Calculated properties

compound; symmetry; case; method; result
(100)-oriented tetragonal Ru4TiGe3 surface; I4/mmm, no. 139; t_film = 6.4 Å; r²SCAN; electronic DOS in a window of about ±0.2 eV centered on the Fermi energy 0.610 states/eV per atom
TaIrO4; C2/m; -; sX-LDA; calculated electronic band gap 2.73 eV